compound & space group & functional & result & lab value \\
\hline
Sc3AuN & Imma & r²SCAN & crystal density 6.82 g/cc; energy relative to competing phases -31 meV/atom; cohesive energy per atom 5.39 eV atom⁻¹; DOS at the Fermi level 0.73 per eV per atom & - \\
tetragonal barium zirconium oxide Ba3Zr2O7 & #139 & r²SCAN & crystal density 6.07 g/cc; energy relative to competing phases -1 meV/atom; cohesive energy per atom 6.57 eV atom⁻¹ & - \\
β-V2N & - & r²SCAN & crystal density 6.21 g/cc; energy relative to competing phases -119 meV/atom; cohesive energy per atom 5.80 eV atom⁻¹; DOS at the Fermi level 0.51 per eV per atom & density 5.99 g/cm³ (specific gravity) \\
cubic BaNbO3 & - & r²SCAN & crystal density 6.70 g/cc; energy relative to competing phases -21 meV/atom; cohesive energy per atom 6.51 eV atom⁻¹ & - \\
tetragonal silver cadmium gallium oxide AgCd2GaO4 & #121 & r²SCAN & crystal density 6.53 g/cc; energy relative to competing phases 81 meV/atom; cohesive energy per atom 3.64 eV atom⁻¹ & - \\
monoclinic barium silver telluride Ba2Ag2Te3 & #12 & r²SCAN+rVV10 & crystal density 6.24 g/cc; energy relative to competing phases 32 meV/atom; cohesive energy per atom 3.82 eV atom⁻¹ & - \\
orthorhombic Ca2CdSeS2 & #63 & r²SCAN+rVV10 & crystal density 3.39 g/cc; energy relative to competing phases 174 meV/atom; cohesive energy per atom 4.16 eV atom⁻¹ & - \\
fluorite-type AuGa2 & - & r²SCAN & crystal density 9.85 g/cc; energy relative to competing phases -79 meV/atom; cohesive energy per atom 3.26 eV atom⁻¹; DOS at the Fermi level 0.28 per eV per atom & - \\
Ba3GaN3 & P63/m & r²SCAN & crystal density 5.43 g/cc; energy relative to competing phases -10 meV/atom; cohesive energy per atom 4.03 eV atom⁻¹ & - \\
orthorhombic Ba6IrPd2 intermetallic & #58 & r²SCAN & crystal density 5.13 g/cc; energy relative to competing phases 17 meV/atom; cohesive energy per atom 3.43 eV atom⁻¹; DOS at the Fermi level 0.64 per eV per atom & - \\
YAlTeO6 & P-31c & r²SCAN & crystal density 5.28 g/cc; energy relative to competing phases -11 meV/atom; cohesive energy per atom 5.60 eV atom⁻¹ & - \\
tetragonal ScMn2Al5 intermetallic & #139 & r²SCAN & crystal density 3.89 g/cc; energy relative to competing phases 15 meV/atom; cohesive energy per atom 3.94 eV atom⁻¹; DOS at the Fermi level 0.35 per eV per atom & - \\
tetragonal ThZnAsN & #129 & r²SCAN & crystal density 8.47 g/cc; energy relative to competing phases -157 meV/atom; cohesive energy per atom 5.07 eV atom⁻¹ & - \\
rhombohedral DyAlCO & #166 & r²SCAN+rVV10 & crystal density 6.95 g/cc; energy relative to competing phases 49 meV/atom & - \\
tetragonal silver rhenium fluoride AgReF6 & #132 & r²SCAN & crystal density 5.86 g/cc; energy relative to competing phases -21 meV/atom; cohesive energy per atom 4.05 eV atom⁻¹ & - \\
tetragonal yttrium sulfide Y4S5 & #87 & LDA & crystal density 4.36 g/cc; energy relative to competing phases 14 meV/atom; DOS at the Fermi level 0.30 per eV per atom & - \\
trigonal hafnium titanium nitride Hf2TiN3 & #164 & r²SCAN & crystal density 11.30 g/cc; energy relative to competing phases 43 meV/atom; cohesive energy per atom 7.18 eV atom⁻¹; DOS at the Fermi level 0.33 per eV per atom & - \\
rhombohedral MgCN2 & #166 & r²SCAN & crystal density 2.46 g/cc; energy relative to competing phases -317 meV/atom; cohesive energy per atom 5.48 eV atom⁻¹ & - \\
triclinic WTe3O12 & #2 & r²SCAN & crystal density 6.68 g/cc; energy relative to competing phases 12 meV/atom; cohesive energy per atom 4.32 eV atom⁻¹ & - \\
Ti2Nb3Mo4 & I4/mmm & r²SCAN & crystal density 8.52 g/cc; energy relative to competing phases 48 meV/atom; cohesive energy per atom 5.76 eV atom⁻¹; DOS at the Fermi level 1.22 per eV per atom & - \\
monoclinic Sb4S5 & #4 & r²SCAN+rVV10 & crystal density 4.09 g/cc; energy relative to competing phases 109 meV/atom; cohesive energy per atom 3.14 eV atom⁻¹ & - \\
cubic Cr4GeS8 & #216 & r²SCAN & crystal density 3.71 g/cc; energy relative to competing phases 19 meV/atom; cohesive energy per atom 4.07 eV atom⁻¹ & - \\
orthorhombic calcium erbium iron germanide CaEr2Fe4Ge4 & #71 & r²SCAN & crystal density 7.61 g/cc; energy relative to competing phases 63 meV/atom; DOS at the Fermi level 0.43 per eV per atom & - \\
monoclinic Ba11Mg8Bi14 intermetallic & #12 & r²SCAN & crystal density 6.33 g/cc; energy relative to competing phases 15 meV/atom; cohesive energy per atom 2.99 eV atom⁻¹; DOS at the Fermi level 0.06 per eV per atom & - \\